Calculated properties

When the gas-phase dissociative ionization e⁻ + SiCl(OMe) → Si(OMe) + Cl⁺ + 2 e⁻ is calculated with PBE0-D3(BJ)//ωB97X-D3(BJ) (remark: not checked against measurements), the Eth (thermochemical, 0 K) is 17.57 eV.